Calculated properties

L12 Pt3Ag in Pm-3m, Ta substituting for Pt, 1 in 24 by DFT-PBEsol → density of states within about 0.4 eV of the Fermi energy 0.755 states/eV per atom